Simulation summary

| formula | space group | theory | density of states within about 0.2 eV of the Fermi energy [states/eV per atom] | highest spin moment of any atom [μ_B] |
|---|---|---|---|---|
| VCu3 | No. 194 | mBEEF | 0.902 | 2.371 |